Calculated properties

Within r2SCAN+rVV10, the reaction Si2Cl6 → SiCl3* + SiCl3* (dissociative adsorption; SiCl3 = trichlorosilyl) on bare Al2O3(0001) (α phase) (1.37 nm² supercell) (remark: not checked against measurements) is found to have an adsorption energy before reaction, E(adsorbed) − E(separated) of -1.01 eV and a reaction energy ΔE, separated reactants → product of -2.43 eV. The etch step (*Ge)GeH2(OH) + H2O(g) → *GeH + GeH2(OH)2(g) (H2O breaking the last Ge-Ge back bond) on H-Ge(111) surface with each top Ge atom singly terminated (cell area 1.25 nm²) was studied in HSE06-D3(BJ)//r2SCAN+rVV10 with a CCSD(T) cluster correction (remark: not checked against measurements), where its E_ads = E(surface + reactant) − E(surface) − E(reactant) equals -0.28 eV, its overall reaction energy (isolated reactants to isolated products) equals 0.34 eV, its energy of the adsorbed products relative to the separated reactants equals 0.12 eV and its E_des of the gaseous product equals 0.22 eV. The reaction O-H* + GeF4 → O-GeF3* + HF (first ligand exchange) on (101) surface of α-cristobalite SiO2 with 4.9 Q³ silanols per nm² (cell area 1.63 nm²) was studied in HSE06-D3(BJ)//r2SCAN+rVV10 with a ωB97M-V cluster correction (remark: not checked against measurements), where its E(pre-reaction complex) − E(surface) − E(gas-phase reactant) equals -0.59 eV and its overall reaction energy ΔE (isolated reactants → isolated products) equals -0.21 eV. Within RPBE//r2SCAN+rVV10, the etch step (*Si)(*SiH)SiBr2 + HBr(g) → (*SiH)SiBr3 + *SiH (HBr breaking the Si-Si back bond; once the site has reacted with 1 HBr) on Si(110), with one H on each top Si atom (1.25 nm² cell) (remark: not checked against measurements) is found to have an E_ads = E(surface + reactant) − E(surface) − E(reactant) of 0.03 eV and a ΔE (separated reactants → product) of -2.00 eV.